DFT results

Q: What does rev-vdW-DF2//r²SCAN+rVV10 give for the reaction O-HfI3* + H2O → O-HfI2(OH)* + HI (co-reactant's ligand exchange; following O-H* + HfI4 → O-HfI3* + HI; the grafted Hf is bonded to one O and one OH of the surface) on α-cristobalite SiO2(101) terminated by 4.9 non-geminal single silanol groups per nm² (surface supercell of 1.63 nm²) (remark: r2SCAN+rVV10 missed its lab check on barriers)?
A: The kinetic barrier, largest minimum-to-TS energy rise is 0.97 eV, the energy of the transition state above the separated reactants is -0.06 eV and the backward barrier, largest climb from a minimum to a saddle is 0.25 eV.

Task: estimate the HSE06-D3(BJ)//r²SCAN+rVV10 result for the etch step (*Ge)(*GeH)2GeCl + HCl(g) → (*GeH)2GeCl2 + *GeH (HCl breaking the Ge-Ge back bond) on H-Ge(110) surface with each top Ge atom singly terminated (in-plane cell area of 1.36 nm²) (remark: r2SCAN+rVV10 missed its lab check on barriers).
Answer: E_act (adsorbed reactants → TS) 1.98 eV, ΔETS vs. isolated reactants 1.75 eV and activation energy of the reverse reaction 1.77 eV

Task: estimate the r²SCAN+rVV10 result for the etch step (*N)SiF3 + HF(g) + H2O(g) → *NH + H2O(g) + SiF4(g) (HF breaking the last Si-N back bond, with H2O as the proton's relay; once the site has reacted with 2 HF; the site also has a dative bond to *NH2) on amorphous Si3N4 slab bearing 4.3 NH2 and 4.3 NH per square nanometer of surface (attack on the 1.72 Å bond of Si, initially 1.61, 1.61 and 1.63 Å from its three F neighbours and 1.72 and 2.15 Å from its two N neighbours, 1.16 nm² slab cell) (remark: this method missed its lab check on barriers; a higher saddle may lie on the way; its edge-sharing tetrahedra may be unusually reactive; one patch of a glass that a learned potential made; one site of one small amorphous model; the surface is metastable, as it has a lower form).
Answer: E_act (adsorbed reactants → TS) 1.54 eV

Q: What does rev-vdW-DF2//r²SCAN+rVV10 give for the reaction Si(SiH3)4(g) → Si(SiH3)3* + SiH3* (dissociative adsorption) at two bonded surface atoms (bare Si and bare Si) on otherwise saturated H/Si(110) surface (simulation cell of area 1.25 nm²) (remark: r2SCAN+rVV10 missed its lab check on barriers)?
A: The E_act (adsorbed reactants → TS) is 0.59 eV, the ΔETS (vs. separated reactants) is -0.15 eV, the reverse barrier height is 2.07 eV and the overall Ea (max. rise from any state to a later state) is 0.59 eV.